Simulation summary

Q: What does HSE06 give for a N atom occupying a S lattice site (NS) in CsSmSiS$_{4}$ (P2$_{1}$2$_{1}$2$_{1}$, #19) (site 4a at 0.11 0.25 0.85) (remark: 4f levels left out)?
A: The transition level above valence band (+1/0) is 1.10 eV, the transition level below conduction band (+1/0) is 2.72 eV, the transition level above valence band (0/-1) is 1.17 eV and the transition level below conduction band (0/-1) is 2.65 eV.

Task: estimate the PBE0 result for the Zr-Zr pair (ZrHf–ZrHf) in ferroelectric orthorhombic hafnium oxide.
Answer: transition level above valence band (0/-1) 5.94 eV

Q: What does r²SCAN give for the Ge-Ge pair (GeAl–GeAl) in wurtzite aluminum nitride (remark: the host may rearrange around Ge_Al–Ge_Al(-2))?
A: The transition level above valence band (0/-2) is 4.47 eV.

Q: What does r²SCAN+rVV10 with HSE06 band edges give for a Si atom occupying an As lattice site (SiAs) in cadmium diarsenide (CdAs$_{2}$) (I4$_{1}$22, #98)?
A: The transition level above valence band (0/-1) is 0.01 eV and the transition level below conduction band (0/-1) is 0.92 eV.

Q: What does r²SCAN with HSE06 band edges give for a native Mg interstitial (Mg$_\text{i}$) in wolframite-type magnesium tungstate (P2/c, #13) (remark: further charges may be stable)?
A: The transition level above valence band (+2/+1) is 3.91 eV, the transition level below conduction band (+2/+1) is 0.94 eV, the transition level above valence band (+1/0) is 4.05 eV and the transition level below conduction band (+1/0) is 0.79 eV.

Task: estimate the HSE06 result for N on O's site in α-GaPO4 (P3121) (site 6c at 0.13 0.73 0.8).
Answer: transition level above valence band (+1/0) 1.37 eV, transition level below conduction band (+1/0) 5.31 eV, transition level above valence band (0/-1) 3.30 eV and transition level below conduction band (0/-1) 3.38 eV

Task: estimate the r²SCAN with HSE06 band edges result for a Zn atom occupying a Sc lattice site (ZnSc) in KSc$_{2}$F$_{7}$ (Cmmm, #65) (remark: further charges may be stable).
Answer: transition level above valence band (0/-1) 2.99 eV and transition level below conduction band (0/-1) 5.35 eV

Q: What does r²SCAN+rVV10 with HSE06 band edges give for an As atom occupying a N lattice site (AsN) in hexagonal boron nitride?
A: The transition level above valence band (+1/0) is 0.80 eV, the transition level below conduction band (+1/0) is 4.72 eV, the transition level above valence band (0/-1) is 4.94 eV and the transition level below conduction band (0/-1) is 0.58 eV.

Q: What does DD-RSH-CAM give for an Y atom occupying a Ba lattice site (YBa) in BaLa$_{2}$PtO$_{5}$ (P4/mbm, #127)?
A: The transition level above valence band (+1/-1) is 3.74 eV and the transition level below conduction band (+1/-1) is 0.85 eV.

Task: estimate the r²SCAN+rVV10 with HSE06 band edges result for interstitial Zn in K4ZnAs2 (R-3m) (remark: further charges may be stable).
Answer: transition level above valence band (+2/0) 0.48 eV and transition level below conduction band (+2/0) 0.95 eV

Task: estimate the HSE06 result for a Sn atom occupying an In lattice site (SnIn) in AgCdInSe$_{3}$ (Cm, #8).
Answer: transition level above valence band (+1/0) 0.73 eV and transition level below conduction band (+1/0) 0.01 eV

Q: What does HSE06 give for Si on Al's site in Sr3Al2P4 (C2/c) (remark: further charges may be stable)?
A: The transition level above valence band (+1/-1) is 1.86 eV and the transition level below conduction band (+1/-1) is 0.11 eV.

Q: What does r²SCAN give for a Sc atom occupying a Mg lattice site (ScMg) in periclase (magnesium oxide)?
A: The transition level above valence band (+1/0) is 5.56 eV.

Q: What does HSE06 give for an As vacancy (VAs) in Ge$_{2}$As$_{2}$Te$_{5}$ (P-3m1, #164) (remark: further charges may be stable)?
A: The transition level above valence band (+1/-3) is 0.02 eV and the transition level below conduction band (+1/-3) is 0.46 eV.

Task: estimate the r²SCAN with HSE06 band edges result for a Co vacancy (VCo) in paracostibite (cobalt antimony sulfide) (remark: further charges may be stable).
Answer: transition level above valence band (0/-1) 0.18 eV and transition level below conduction band (0/-1) 0.81 eV

Task: estimate the HSE06 result for an O vacancy (VO) in yttrium oxytelluride (Y$_{2}$O$_{2}$Te) (I4/mmm, #139) (remark: further charges may be stable).
Answer: transition level above valence band (+2/+1) 0.53 eV, transition level below conduction band (+2/+1) 1.12 eV, transition level above valence band (+1/0) 1.38 eV and transition level below conduction band (+1/0) 0.28 eV